r2SCAN gives B2 LuAu (Pm-3m, #221) (+3% biaxial strain in the (001) plane, other dimensions held) a bulk resistivity at room temperature of 24.3 μΩ·cm.
PBEsol gives CaMg2Sb2 (P-3m1) an electron effective mass of 0.29 m₀.
PBEsol gives CdHgZnTe3 (P3m1, #156) a C44 of 14.29 GPa, a ν_VRH of 0.335, a polycrystalline P-wave velocity of 3.158 km/s, a polycrystalline shear wave velocity of 1.572 km/s and a θD from elastic constants of 165.1 K.
SCAN predicts that Ga2Cu (P-3m1, #164) has a DOS near EF (about ±0.2 eV) of 0.249 states/eV per atom and an average Fermi velocity of 11.38 10⁵ m/s.